Simulation summary

[HSE06 with spin-orbit coupling where it matters, over all directions] xenotime-type AsO₄Sc: electron effective mass = 0.57 mₑ
[r2SCAN, without spin-orbit coupling, over all directions] hexagonal BMg₃N₃: electron effective mass = 0.36 mₑ
[r2SCAN+rVV10, without spin-orbit coupling, over all directions] ScInS₃ (scandium indium sulfide) (Cmc2₁): electron effective mass = 1.15 mₑ
[r2SCAN, without spin-orbit coupling, over all directions] Cu₂S₂SiTe₂Zn (C2): electron effective mass = 0.20 mₑ
[HSE06 with spin-orbit coupling where it matters, over all directions] n = 2 Ruddlesden–Popper O₇Sr₃Ti₂: electron effective mass = 0.62 mₑ
[HSE06 with spin-orbit coupling where it matters, over all directions] PbSb2O6-type CaO₆Sb₂: electron effective mass = 0.41 mₑ
[HSE06 with spin-orbit coupling where it matters, over all directions] SrNb2O6 (P21/c): electron effective mass = 1.93 mₑ
[DFT-r2SCAN] BaCu2SnS4 (P3121): electron effective mass = 0.19 mₑ
[r2SCAN+rVV10] O₆Si₂Sn (C2/c): electron effective mass = 0.50 mₑ
[r2SCAN+rVV10, without spin-orbit coupling, over all directions] Cu2CdSiSe2S2 (C2): electron effective mass = 0.18 mₑ
[r2SCAN+rVV10] Bi₃ScS₆ (bismuth scandium sulfide) (R3̄): electron effective mass = 0.56 mₑ
[HSE06 with spin-orbit coupling where it matters, over all directions] Mg2Sn3O8 (P63mc): electron effective mass = 0.32 mₑ
[r2SCAN, over all directions] LiTl₃O₂ (lithium thallium oxide) (C2/m): electron effective mass = 0.42 mₑ
[r2SCAN+rVV10, without spin-orbit coupling, over all directions] AgCd₂AlTe₄ (silver cadmium aluminum telluride) (I4̄2m): electron effective mass = 0.13 mₑ
[DFT-r2SCAN] La3ZnAlS7 (P63): electron effective mass = 1.20 mₑ
[r2SCAN+rVV10, without spin-orbit coupling, over all directions] Cs2Zn3SnP4 (Ibam): electron effective mass = 0.27 mₑ